TbFe4P12 (Im-3): theory against experiment

Lattice constant a
- calculated, DFT (PBE): 7.782 Å
- experiment: 7.793 Å (filled skutterudite)